Simulation summary

Within PET-OMAD-S (machine-learned potential), chalcopyrite CuBS₂ (remark: without LO-TO splitting) is found to have a maximum zone-center phonon frequency (no LO-TO splitting) of 651 1/cm.